- D1a Ni4W: r2SCAN with spin–orbit coupling + Boltzmann transport (remark: the same calculation in r2SCAN missed its lab check) electrical resistivity due to phonon scattering at 373 K, current along a 47.0 μΩ-cm, phonon-limited electrical resistivity along c at 373 K 25.1 μΩ-cm, ρph,avg at 373 K (average over directions) 36.4 μΩ-cm